First-principles data

Formula	Space group	System	Method	Remark	Result
FeB-type HfSi	-	-	MS-PBEl	-	density of states within about 0.4 eV of the Fermi level 0.263 states/eV per atom
ordered BaGa1.5Al0.5	Fmmm, orthorhombic	neutral native barium interstitial (Ba_i), 24-atom cell, μi = μi(pure element)	r2SCAN+SOC	doubtful: it includes the strain energy of another functional's geometry	formation energy 1.87 eV